Computed values

| Formula | Space group | Case | Theory | WF [eV] |
|---|---|---|---|---|
| Mg3Au2Zn | P-3m1 | (10-12) surface | DFT-r2SCAN | 3.99 |